First-principles data

wolframite InO4Ta in P2/c, Nb at the In position (NbIn), site fraction 1/4 by SCAN (remark: doubtful: it includes the strain energy of another functional's geometry) => substitutional energy -0.54 eV